Calculated properties

initially clean α-Al2O3(0001) surface with 2.9 O atoms per nm² each replaced by 2 Br, reaction O(surface) + Br2(g) → 2 Br(surface) + 1/2 O2(g), cell area 1.37 nm² by rev-vdW-DF2//r2SCAN+rVV10 (remark: not checked against measurements; a rebuilt layer, which a real surface needn't reach) -> avg. reaction energy, zero to current coverage -0.04 eV
clean NiAl(110), C atom (bonded to 3 H and N; one of 6 alike) of intact adsorbed SiH(NMe2)3, at a coverage of 1.08/nm² by PBEsol ΔSCF on r2SCAN+rVV10 geometries (remark: not checked against measurements; at best metastable, as a reacted form is lower; the hole is probably overscreened in this small cell) -> C 1s CLS (ref.: C bonded to 3 H and N in SiH(NMe2)3 gas, WF of adsorbate-free surface added) -0.15 eV
C on Te's site beside a vacancy of Te across the layer in free-standing monolayer 2H-MoTe2 by HSE06 (remark: the defect holds the carrier little better than the perfect sheet does; such values missed their lab check) -> double acceptor level (−/2−) above E_v 1.76 eV, double acceptor level (−/2−) below E_c -0.19 eV, ε(-1/-2) vs. vacuum -3.46 eV
Ir(CO)4 + NH3 abstraction channel of the gas-phase IrH(CO)4 + NH2 reaction by ωB97M-V//ωB97X-D3(BJ) -> Eckart tunnelling correction κ for the highest-energy TS at 100 °C 1, Eckart tunnelling correction κ for the highest-energy TS at 200 °C 1, Eckart tunnelling correction κ for the highest-energy TS at 300 °C 1, Eckart tunnelling correction κ for the highest-energy TS at 400 °C 1
V_O(2H) in amorphous InGaZnO4 obtained with a 3 K/ps quench, average over sites by HSE06 + transition-state theory with r2SCAN prefactors (remark: a learned potential made the glass; not checked against measurements; in r2SCAN it would probably ionise first at some sites) -> log10 hop frequency per second over the lowest barrier taking two H bonded to metals to H2, charge 0, 100 °C -3.2, log10 hop frequency per second over the lowest barrier taking two H bonded to metals to H2, charge 0, 250 °C 1.5
atomic B adsorbate on the Rh(110) slab, B areal density 1.6 nm⁻², minimum-energy site by BEEF-vdW on rescaled rev-vdW-DF2 geometries (remark: the same calculation in rev-vdW-DF2 missed its lab check on pure metals) -> binding energy of B to the surface with respect to gaseous BH3 minus 3/2 H2 (negative when exothermic) -1.54 eV
amorphous form of Ga2O3, O atom (bonded to 3 Ga; 2.82 Å from the defect) at an O vacancy holding one H (charge +1; as H on metal; the missing O was bonded to 3 Ga; nearest metals Ga at 1.9 Å, Ga at 2.2 Å, Ga at 2.2 Å, Ga at 3.2 Å and Ga at 3.4 Å) by LAK on r2SCAN geometries (remark: such values missed their lab check; a learned potential made the glass) -> oxygen-17 quadrupolar coupling C_Q 5.26 MHz
AlN, Pt-on-Al substitution, charge +2, spin 1/2, about Cs symmetry, nucleus: Al with 4 N at 1.86 to 1.90 Å, 3.23 Å from the atom with the most spin, mean of 2 alike by r2SCAN on HSE06 geometries (remark: the isotropic part lacks core polarization) -> a_iso(²⁷Al) 4.00 MHz, axial part b of the aluminum-27 hyperfine interaction (A∥ = A_iso + 2b) 1.79 MHz
F2 on bare tetragonal rutile TiO2(110), coverage 0.87 per nm², reacted: split into 2 × F (on Ti), 1 F-F bond opened by r2SCAN+rVV10 (remark: not checked against measurements; depends on the slab's thickness; other products may be lower) -> reaction energy for chemisorption from the gas, with reaction at the surface (negative = exothermic) -3.05 eV
zinc-blende ZnS (F-43m), interstitial Mo by r2SCAN with HSE06 band edges (remark: a lower state may be missing; such peaks were too low in GaN) -> peak emission energy E_em for electron capture at charge +2 (if radiative) 1.44 eV
polar orthorhombic (Pca21) Hf0.5Zr0.5O2 with Ba on 6.25% of the cation sites and compensating vacancies on 3.12% of the O sites, (001) film at 0% biaxial strain, one quasi-random Hf15Zr15Ba2O62 cell, lowest unconstrained path found for polarization reversal in 32 formula units by r2SCAN (remark: not checked against measurements) -> polarisation switching barrier 29.4 meV per formula unit
reaction AlH(CH3)2* → AlH(CH3)* + CH3* on Al-terminated γ-TiAl(110) precovered with 4.4 N(CH3)2 per nm², A = 1.37 nm² by RPBE//rev-vdW-DF2 (remark: the layer rearranges into a higher form than its reference, and a lower one may exist; only an estimate, as no saddle converged; further bonds break past the saddle) -> reverse barrier referenced to the products adsorbed separately 1.55 eV, E_TS − E(gas-phase reactant) 1.37 eV